{"formula": "HfMoZr₂Si₄", "sg": "No. 6", "xc": "DFT-LDA", "density of states within about 0.2 eV of the Fermi level [states/eV per atom]": 0.546}